crystal	space group	method	remark	highest-frequency Γ mode without LO–TO splitting [cm^-1]
MgZnSn2As4	I-4, #82	PET-OMat-S (machine-learned potential)	without LO-TO splitting	287
K2BaMo2O8	R-3m	MACE-MPA-0+D3(BJ) (machine-learned potential)	without LO-TO splitting	859